Simulation summary

RhPd3 (I4/mmm), Pt substituting for Pd (site 1 of 2), 1 in 24; r²SCAN (remark: doubtful); substitutional energy -0.16 eV
rhombohedral Sc$_{3}$Rh$_{4}$Ga (R$\bar{3}$m, no. 166), gallium-site aluminum (Al$_{\mathrm{Ga}}$), 1 out of 4; r2SCAN+rVV10 (remark: doubtful: it includes the strain energy of another functional's geometry); substitutional energy -0.44 eV
rhombohedral Ga$_{4}$Al$_{2}$N$_{3}$P$_{3}$ (R3, no. 146), nitrogen-site arsenic (As$_{\mathrm{N}}$), 1 out of 6; PET-OMat-S+D3(BJ) (machine-learned potential); substitutional energy 0.21 eV
trigonal Hf$_{2}$TaS$_{4}$Se$_{2}$ (P$\bar{3}$m1, no. 164), sulfur-site phosphorus (P$_{\mathrm{S}}$) (site 2 of 2), 1 out of 16; PET-OMat-S (machine-learned potential) (remark: doubtful: it includes the strain energy of another functional's geometry); substitutional energy 2.35 eV
monoclinic Ag$_{2}$CdSiSe$_{3}$Te (Cm, no. 8), cadmium-site copper (Cu$_{\mathrm{Cd}}$), 1 out of 4; HSE06 (remark: doubtful: it includes the strain energy of another functional's geometry); substitutional energy 1.45 eV
trigonal TaMoSSe$_{3}$ (P3m1, no. 156), sulfur-site antimony (Sb$_{\mathrm{S}}$) (next to 3 Mo), 1 out of 6; r2SCAN+D3(BJ); substitutional energy 2.28 eV
orthorhombic ordered Ga$_{0.75}$Al$_{0.25}$Sb (C222$_{1}$, no. 20), antimony-site germanium (Ge$_{\mathrm{Sb}}$) (next to 4 Ga), 1 out of 16; PBEsol (remark: doubtful); substitutional energy 0.38 eV
orthorhombic CdP$_{2}$, cadmium-site tungsten (W$_{\mathrm{Cd}}$), 1 out of 8; r²SCAN; substitutional energy 2.82 eV